Calculated properties

binary-encounter-Bethe (BEB) theory on G0W0 levels//ωB97X-D3(BJ) run on gaseous SiHF3, name: trifluorosilane (remark: not checked against measurements) finished: total electron ionization cross section at 200 eV = 5.41 Å², total electron ionization cross section at 500 eV = 3.55 Å², total electron ionization cross section at 1000 eV = 2.25 Å²
r²SCAN-D4//ωB97X-D3(BJ) run on entrance-channel complex of the gas-phase TiBr4 + GeH3 → TiBr3 + GeH3Br abstraction, S = 1/2 (remark: not checked against measurements) finished: H(298 K) − ΣH(free reactants, 298 K) = -2.5 kJ/mol